B$_2$H$_6$ on bare NiSi(010), Miller indices referred to the Pnma cell with b as the short axis, coverage 0.89 per nm², reacted: split into B2H5 (on Ni and Si) and H (on Si), 1 B-H bond opened; RPBE (remark: not checked against measurements; the thin slab distorts; the surface is metastable, as it has a lower form; other products may be lower); reactive adsorption energy from the gas (negative if exothermic): -0.55 eV
4H-SiC, hydrogen interstitial, 4H structure, charge state +1, electron-phonon scattering not included, defect density 1e20 cm^-3; HSE06 (partly with r2SCAN force constants) + T-matrix and Boltzmann transport (remark: the same calculation in r2SCAN missed its lab check on dopants that give free carriers; the defect's scattering is probably a little low; rough, as an atom is too loosely held to be harmonic); mean inverse phonon lifetime at 2 THz from defect-induced force-constant changes alone: 0.30 ns⁻¹; mean inverse phonon lifetime at 3 THz from defect-induced force-constant changes alone: 2.7 ns⁻¹; mean inverse phonon lifetime at 4 THz from defect-induced force-constant changes alone: 28 ns⁻¹; mean inverse phonon lifetime at 6 THz from defect-induced force-constant changes alone: 100 ns⁻¹; mean inverse phonon lifetime at 8 THz from defect-induced force-constant changes alone: 34 ns⁻¹; mean inverse phonon lifetime at 12 THz from defect-induced force-constant changes alone: 60 ns⁻¹
bare Cu(111), intact adsorbed NH, coverage 1.14 per nm²; r2SCAN on r2SCAN+rVV10 geometries; work function of the adsorbate-covered surface: 4.62 eV
freestanding (001)-oriented tetragonal HfO$_2$ (P42/nmc) thin film with a thickness of 6 cation layers, hkl for a 3.6 × 3.6 × 5.2 Å cell, 1 O_ads (peroxo) per 25 Å² cell per side; one-shot HSE06 on r2SCAN+rVV10 orbitals and geometries (remark: not checked against measurements); energy of the uncleaved crystal above the bulk monoclinic phase (space group P21/c): 155.5 meV per cation
V_O defect in the interface region of a-Al$_2$O$_3$ on a-InGaZn$_4$O$_7$, 0.7 Å into the amorphous Al2O3 from interface 1, total charge +2, reaction: H in the O vacancy + H on a nearby anion → the vacancy + H2; HSE06 + transition-state theory with a kT/h prefactor (remark: one path at one site in one model; the H2 is bound to the site; not checked against measurements); log10 of the ZPE-corrected reverse rate constant in s⁻¹ at 125 °C: 4.7; log10 of the ZPE-corrected reverse rate constant in s⁻¹ at 400 °C: 8.3
ferroelectric LiTaO3 (R3c), Al on Ta's site; G0W0@r2SCAN + r2SCAN relaxation energies (remark: a charge may not be stable; the host's gap is unsure; the carriers probably lie mostly on the host's atoms; not converged with the cell's size; not checked against measurements); (+/2+) CTL above the VBM: 1.58 eV
In$_2$O$_3$ in the amorphous phase, O atom (bonded to 4 In; 3.79 Å from the defect) (the lower in coupling of 2 such) at an O vacancy holding two H (charge 0; as two H on metals; the missing O was bonded to 4 In; nearest metals In at 2.0 Å, In at 2.2 Å, In at 2.3 Å, In at 2.6 Å and In at 3.7 Å); HSE06 on r2SCAN geometries (remark: such values missed their lab check; a learned potential made the glass); electric quadrupole coupling constant C_Q of the O-17 nucleus: -2.28 MHz
a-In-Ga-O (In:Ga = 1:5) containing an F_i defect, q = -1, Ga–F–Ga bridging fluoride, bond lengths 1.98 and 2.04 Å; DFT-r2SCAN (remark: a learned potential made the glass); highest harmonic vibrational frequency of the defect atoms (host fixed): 382 cm-1; AIM charge q(F) of that atom: -0.80 e
cubic GaSb, hafnium-on-gallium substitution; DFT-HSE06 (remark: an unsure finite-size correction; spin-orbit coupling matters here, and is left out; less sure for a partly filled d or f shell; a charge may not be stable; this method missed its lab check); (0/+) CTL above the VBM: 0.80 eV; (0/+) CTL below the CBM: 0.07 eV; (−/0) CTL above the VBM: 0.83 eV; (−/0) CTL below the CBM: 0.05 eV
amorphous In-Ga oxide (In:Ga = 3:1), O atom (neighbours In at 2.07 Å (which has 4 O), In at 2.15 Å (6 O), In at 2.20 Å (6 O); 2.83 Å from the defect) at an O vacancy (charge 0; the missing O was bonded to 2 In and 1 Ga; nearest metals Ga at 1.6 Å, In at 2.0 Å, In at 2.2 Å, Ga at 3.0 Å and In at 3.5 Å); r2SCAN ΔSCF (remark: not checked against measurements; a learned potential made the glass); O 1s chemical shift in binding energy, referenced to the average of all O sites in the defect-free film: -0.21 eV
Pd/Si-terminated Fe2P-type Pd2Si(0001) under a thin melt-quenched SiO2 layer, layer of 39 atoms per nm², mean of 2 samples, cut with its top layer 1.75 Å above the next (Pd/Si) layer, termination variant 1, 145 Å² surface cell; DFT-r2SCAN (remark: a learned potential made the layer); average Pd-O bonding distance, added atoms to substrate atoms: 2.37 Å; average Pd-Si bonding distance, added atoms to substrate atoms: 2.47 Å; average Si-O bonding distance, added atoms to substrate atoms: 1.69 Å
Si(nPr)Cl3 adsorbed on amorphous SiO2 with 2.1 OSiMe3 and 2.1 OH per nm², intact molecule, surface coverage 0.69 nm^-2; rev-vdW-DF2//r2SCAN+rVV10 (remark: not checked against measurements; distant slab atoms move, so it may depend on the cell's size; one small patch, and a learned potential made the glass; the surface is metastable, as it has a lower form); E$_{ads}$ (negative for stable adsorption): -0.59 eV
the gas-phase dissociative ionization e⁻ + SbOCl → SbCl + O⁺ + 2 e⁻; B2GP-PLYP-D3(BJ)//ωB97X-D3(BJ) (remark: not checked against measurements); thermodynamic threshold (T = 0 K): 18.17 eV
hexagonal La$_2$O$_3$, carbon-on-lanthanum substitution, atoms exchanged with reservoirs of the pure elements; r2SCAN with HSE06 band edges (remark: not checked against measurements); defect formation energy E^f for a mid-gap Fermi level: 7.31 eV; lowest-formation-energy charge state at midgap: 1 e
the gas-phase dissociative electron attachment e⁻ + SiH2Me2 → SiHMe2 + H⁻; ωB97M-V//ωB97X-D3(BJ) (remark: not checked against measurements); thermodynamic threshold (T = 0 K): 3.25 eV
aqueous cleavage of the Si-N bond of SiCl(OH)2-NHSiH3 (a cluster model of nitride with leftover Cl) by water (helped by H3PO4), extra explicit waters: 3, etchant: 1 M, mechanism: associative; ωB97M-V/SMD//B3LYP-D4 (remark: this method missed its lab check); electronic energy ΔE of the prereaction complex referenced to the free reactants: -49.2 kJ mol⁻¹; electronic energy of the first saddle point (Si–O bond formation) measured from the separated reactants: -27.0 kJ mol⁻¹; electronic energy of the first intermediate (adduct) relative to the separated reactants: -37.7 kJ mol⁻¹; electronic energy of TS2 (2 H transfers) relative to the separated reactants: -15.7 kJ mol⁻¹; ΔE$_{el}$(separated reactants → adduct IM2): -77.0 kJ mol⁻¹; ΔE$_{el}$ of the Si–N bond-breaking transition state TS3 vs. separated reactants: -46.8 kJ mol⁻¹
InGaZnO$_4$ in the amorphous phase, Zn atom (bonded to 4 O; 3.40 Å from the defect) at interstitial H (charge +1; as a hydroxyl; nearest metals Ga at 2.3 Å, Zn at 2.6 Å, In at 2.8 Å, In at 2.9 Å and In at 3.0 Å); DFT-r2SCAN (remark: such values missed their lab check; a learned potential made the glass; includes a lasting rearrangement of the glass); C_Q(⁶⁷Zn): 24.0 MHz; η$_Q$: 0.46
aqueous cleavage of the Si-Si bond of Si(BH3⁻)(SiH3)(OH)-SiH3 (a cluster model of silicon with boron) by HF2⁻, direct mechanism with no adduct intermediate, 3 additional explicit waters, etchant concentration 1 mol/L; ωB97M-V/C-PCM//B3LYP-D4 (remark: this method missed its lab check; the change with temperature is unreliable; continuum solvation is poor at so high a charge); log10 k (Eyring, per bond, k in s⁻¹, 80 °C, 1 M etchant): -1.6
gas-phase reaction BCl2(Me-amd) → BCl(Me-amd) + Cl, Me-amd: N,N'-dimethylacetamidinato; PBE0-D3(BJ); d(B-Cl) to the leaving ligand in the reactant: 1.819 Å; sum of Wiberg-Mayer bond orders to the leaving ligand: 1.00; relaxed force constant of the dissociating bond: 251 N/m; sum of Bader atomic charges over the leaving ligand in the reactant: -0.73 e; electronic dissociation energy to frozen fragments: 493 kJ mol⁻¹
amorphous mixed oxide of indium, gallium and zinc in the atomic proportions 1:3:2, O atom (bonded to 2 Ga and 1 Zn; 3.65 Å from the defect) (the lower in shift of 2 such) at interstitial H (charge -1; as H on metal; nearest metals Ga at 1.6 Å, Ga at 2.4 Å, Zn at 2.4 Å, Ga at 2.8 Å and Zn at 2.9 Å); DFT-r2SCAN (remark: not checked against measurements; a learned potential made the glass; usually not the lowest form at this charge; includes a lasting rearrangement of the glass; without the cell's charged background, about 0.2 eV higher per unit of positive charge; with the core hole its sign may differ); initial-state chemical shift of the O 1s binding energy from its mean in the defect-free film: -0.05 eV; initial-state ΔBE(O 1s) vs. the same atom without the defect: -0.29 eV
the gas-phase dissociative electron attachment e⁻ + MoHCl4 → MoHCl3 + Cl⁻; CCSD(T)//ωB97X-D3(BJ) (remark: not checked against measurements); thermodynamic threshold (T = 0 K): -1.25 eV
gaseous SeI2⁻, doublet, anion of: selenium diiodide; ωB97X-D3(BJ); zero-point energy E$_{ZP}$: 0.021 eV
gas-phase ligand-exchange reaction RhCl(CO)$_2$ + SiH$_2$I$_2$ → RhI(CO)$_2$ + SiH$_2$ClI; ωB97X-D3(BJ); length of the first reactant's rhodium–chlorine bond undergoing reaction: 2.24 Å; Mayer's bond order for the reacting rhodium-chlorine bond in the first-listed reactant: 0.84; Rh partial charge in the first reactant (Hirshfeld scheme): 0.27 e; internuclear distance of the reacting Si–I bond in the second reactant: 2.41 Å; Mayer bond order (MBO) of the reactive Si–I bond in the second reactant: 1.18; Hirshfeld charge on Si in the second reactant: 0.24 e
gas-phase dissociative ionization e⁻ + In(OiPr) → In + OiPr⁺ (rearranged) + 2 e⁻; CCSD(T)//ωB97X-D3(BJ) (remark: not checked against measurements); thermodynamic threshold (T = 0 K): 9.24 eV
α-Al$_2$O$_3$ (R$\bar{3}$c, #167), phosphorus-on-aluminum substitution, charge +1, spin 1/2, about C3 symmetry, nucleus: P with 3 O at 1.64 Å, part of the defect and with the most spin; DFT-HSE06 (remark: this charge is never the stable one; the isotropic part lacks core polarization); A$_{iso}$(³¹P): 5991 MHz; anisotropic part of the ³¹P hyperfine tensor, (A∥ − a$_{iso}$)/2: 145 MHz
the reaction Ta(CH3CH(CH2)CH3)I4* + H* → TaI4* + CH3CH(CH3)CH3* on Al-terminated Al3Ta(110); rev-vdW-DF2; Ta–C distance in the transition state, breaking bond: 2.44 Å; C···H distance in the TS geometry (bond making): 1.50 Å; modulus of the imaginary harmonic frequency of the transition structure on a rigid slab: 752 cm-1; q$_{Bader}$(ads) at the TS: -1.59 e; ZPE difference between transition state and initial state: 0.04 eV
Pt3Sb (I4/mmm), r2SCAN structure; r2SCAN + Boltzmann transport with a constant relaxation time (remark: this method missed its lab check on Hall coefficients for a constant mean free path; so anisotropic that a polycrystal's value can lie far from the mean); ordinary Hall coefficient R$_0$ at 295 K in a weak field parallel to a (negative for electron-like carriers): 21.0 ×10⁻¹⁰ m³/C; 295 K low-field ordinary Hall coefficient (B along c, electrons negative, holes positive): 17.6 ×10⁻¹⁰ m³/C; direction-averaged ordinary low-field Hall coefficient R$_H$ at 295 K (negative for electrons): 19.9 ×10⁻¹⁰ m³/C
wurtzite GaN, nitrogen–hydrogen defect pair (N$_{\mathrm{i}}$–H$_{\mathrm{i}}$), charge state +1, C1 symmetry; RPBE at r2SCAN's lattice; H···N distance from the defect H atom to the nearest acceptor it points toward: 2.051 Å; N–H bond length at the defect: 1.039 Å
In-Ga-Zn-O in the amorphous phase, cation composition In:Ga:Zn = 4:2:3; DFT-r2SCAN (remark: a learned potential made the glass); fraction of Ga atoms with coordination number 4: 70 %; fraction of Ga atoms with coordination number 5: 29 %; fraction of Ga atoms with coordination number 6: 1 %
atomic H adsorbed on bare tetragonal W2N(001), of the β-Mo2N type, adsorbate loading of 0.68 per nm²; rev-vdW-DF2 (remark: the same calculation in r2SCAN+rVV10 missed its lab check; the surface is metastable, as it has a lower form); E$_{ads}$ (negative for stable adsorption): -3.02 eV; E$_{ads}$ (vs. ½ H$_2$): -0.59 eV
Si-I, divacancy (V$_{\mathrm{Si}}$–V$_{\mathrm{Si}}$), M$_{tot}$ = 0 μ_B at q = 0, M$_{tot}$ = 1 μ_B at q = -1; DD-r2SCAN (remark: may be a broken-symmetry spin state; the spin is unsure; such values missed their lab check); vertical PL energy, conduction band electron captured by the defect at q = 0: 0.26 eV; vertical optical ionization energy, electron to the conduction band, initial charge state -1: 0.63 eV; vertical emission energy for radiative hole capture at charge state -1: 0.52 eV; vertical valence-band-to-defect transition energy, initial charge 0: 0.89 eV
gaseous RuMe2⁻, quartet, anion of: dimethylruthenium; ωB97M-V//ωB97X-D3(BJ) (remark: a ground state's spin is unsure); electronic energy of the doublet relative to the quartet: 0.28 eV